r2SCAN+rVV10 run on atomic titanium adsorbed on suspended monolayer 2H-WS2 subjected to 2% equibiaxial tension (remark: not checked against measurements) finished: binding energy of the free neutral atom to the sheet (positive if bound) = 2.71 eV